DFT results

Compound & Symmetry & Theory & Volume per atom [Å^3/atom] \\
\hline
Pb3Sn3S2Se4 & P-3m1 & PBEsol & 26.4 \\
Sb3AlNAs3 & Cm & HSEsol & 24.2 \\